Within HSE06 at r2SCAN's lattice, a Si$_{\mathrm{Al}}$-Ti$_{\mathrm{Al}}$ pair in AlN (charge state -1, C1 symmetry) is found to have a bond length Si-N (the shortest at the defect) of 1.682 Å.